| formula | space group | case | theory | remark | surface energy σ [J m-2] | observed |
|---|---|---|---|---|---|---|
| rock-salt ZrC | Fm-3m | (110) surface, 8.3 Å film | GGA-PBE | doubtful: it includes the strain energy of another functional's geometry | 3.26 | ZrC (Fm-3m): mean surface energy 0.9 J/m² |
| (010)-oriented monoclinic Ga2S3 surface | - | 13.1-Å-thick slab | PET-OMat-S (machine-learned potential) | - | 0.40 | - |
| (110)-oriented rock salt ZnO surface | Fm-3m, #225 | 9.2-Å-thick slab | MACE-MPA-0+D3(BJ) (machine-learned potential) | - | 1.82 | - |
| (110)-oriented L10 CoPt surface | - | 7.5-Å-thick slab | GGA-PBEsol | - | 2.57 | - |
| (11-20)-oriented CaGaGeH surface | P3m1, #156 | 8.3-Å-thick slab | GGA-PBE | - | 0.71 | - |
| ZrGeO4 | I41/a | (001) surface, 7.9 Å film | optB88-vdW | doubtful: it includes the strain energy of another functional's geometry | 1.24 | - |
| (111)-oriented NiSi2 surface | Fm-3m, #225 | 15.6-Å-thick slab | GGA-PBE | doubtful: it includes the strain energy of another functional's geometry | 1.00 | - |
| (110)-oriented InAl2N3 surface | Cmc21, #36 | 9.8-Å-thick slab | PW91 | doubtful: it includes the strain energy of another functional's geometry | 1.94 | - |